First-principles data

r2SCAN predicts that a Ga atom (bonded to 4 O; 3.57 Å from the defect) at interstitial H (charge -1; as H on metal; nearest metals Ga at 1.7 Å, Ga at 1.8 Å, Ga at 2.8 Å, Ga at 3.0 Å and Ga at 3.6 Å) in Ga-Zn-O in the amorphous phase (Ga:Zn at. ratio 5:1) (remark: such values missed their lab check; a learned potential made the glass; usually not the lowest form at this charge; includes a lasting rearrangement of the glass) has a quadrupole coupling C_Q of ⁷¹Ga of -19.7 MHz and a field-gradient asymmetry η of 0.73.
r2SCAN on HSE06 geometries predicts that N on O's site next to interstitial Na in alpha-quartz SiO2 (P3221) (charge -1, spin 1/2, about C1 symmetry, nucleus: N with 2 Si at 1.62 to 1.63 Å and 1 Na at 2.28 Å, part of the defect, 4.49 Å from the atom with the most spin) (remark: this charge is never the stable one) has a quadrupole coupling eQVzz/h of ¹⁴N of 1.19 MHz and a net spin on the atom (in its Voronoi cell) of 0.003 electrons.
HSE06 predicts that substitutional C on an O site with added F near the amorphous Al2O3/amorphous InGaZnO4 interface (at a depth of 1.2 Å in amorphous InGaZnO4 from interface 1) (remark: one site in one model; the defect moves or rebonds away from this site; its depth differs with its charge) has a largest Hirshfeld spin of one atom, on C (charge state +2) of 0.36 μB.
RPBE//r2SCAN+rVV10 gives the removal of one surface atom as ZrF4(g) on rearranged form of bare monoclinic ZrO2(001), after replacing 5.6 O per nm² by 2 F each (1.07 nm² cell) (remark: not checked against measurements; an upper bound) a removal energy (at the easiest site found, with any ligands taken from the surface) of 1.81 eV.
HSE06 gives a Si atom (bonded to 3 Si at 2.41 to 2.52 Å; 1.8 Å from the defect's centre; 8.4 Å into the Si from the interface) at a Si vacancy (charge -1; spin moment 1 μB; 7.6 Å into the Si from the interface) in a stack of SiO2 on Si(001) with 1.5% biaxial tension (remark: one small model of the interface) an intrinsic-atomic-orbital (IAO) charge of Si (ground state) of 0.06 e.
binary-encounter-Bethe (BEB) theory on G0W0 levels//ωB97X-D3(BJ) gives gaseous C6H6 (name: benzene) (remark: not checked against measurements) an electron energy at the peak of the ionization cross section of 72 eV.
PBEsol predicts that a 4-atom In cluster on bare C54-TiSi2(001) (lowest form found, unreacted with the surface) (remark: the same calculation in r2SCAN+rVV10 missed its lab check; rests on an intact structure that is metastable against reacting with the surface; the thin slab distorts; the surface is metastable, as it has a lower form) has a binding energy per atom against isolated adatoms (positive if bound) of 0.26 eV, an energy to detach one atom as an isolated adatom of 0.40 eV and an energy to split into adsorbed clusters of 2 and 2 atoms of 0.05 eV.
r2SCAN+rVV10 on rescaled r2SCAN geometries gives the Cl_{i} defect in WSi2 (I4/mmm, no. 139) (lowest-energy site, Cl coordinated by 2 W and 6 Si, Cl from HCl with H2 as by-product) (remark: not checked against measurements) a solution energy (without zero-point energy) of 9.73 eV and a solution energy (with zero-point energy from r2SCAN) of 9.75 eV.
r2SCAN+rVV10 predicts that a freestanding (101)-oriented HfO2 thin film 8 cation layers thick, cut from the ferroelectric orthorhombic Pca2_1 phase (polar along c, each face carrying 3 HF per 36 Å² surface cell) (remark: not checked against measurements; it may have no barrier to the lower form; only metastable) has a mean bond length of F bound to 2 cations (at the polarization's negative face) of 2.12 Å and a mean Bader charge of F bound to 2 cations (at the polarization's negative face) of -0.77 e.
RPBE on rescaled r2SCAN geometries predicts that P trapped at a vacancy of Si in RhSi (Pnma) (P next to 6 Rh and 2 Si, including the vacancy's formation, P taken from PH3 with release of H2, removed Si referred to the pure element) (remark: not checked against measurements) has a solution energy (without zero-point energy) of 0.41 eV and a solution energy (with zero-point energy from r2SCAN) of 0.24 eV.
RPBE gives ZrN (Fm-3m, no. 225) ([111] tensile test at a constant confining pressure of 4 GPa, other stresses relaxed, stress and strain measured from the hydrostatically compressed state) (remark: past the first instability in r2SCAN) a true tensile stress (at 37.5% tensile strain) of 86.3 GPa, a true tensile stress (at 40% tensile strain) of 87.6 GPa, a true tensile stress (at 42.5% tensile strain) of 88.1 GPa, a true tensile stress (at 45% tensile strain) of 87.3 GPa and a true tensile stress (at 47.5% tensile strain) of 85.6 GPa.
PBE0-D3(BJ)/SMD//B3LYP-D4 predicts that the Si–N scission of a water-solvated silicon nitride cluster (Si(NH2)(OH)2-N(SiH3)2) by H3PO4 in combination with the H3O⁺ cation (associative route in 1 M pre-associated etchant with 3 extra explicit solvent waters) (remark: this method missed its lab check; probably overstates the barrier, as another protonated group would leave first; ωB97M-V's Si-N barriers are far below those from measured etch rates) has a Gibbs energy barrier at 25 °C (largest rise from the reactants or any minimum reached first) of 36.5 kJ/mol and a log10 of the Eyring rate per bond in s⁻¹ (25 °C, 1 mol/L of preassociated etchant) of 6.4.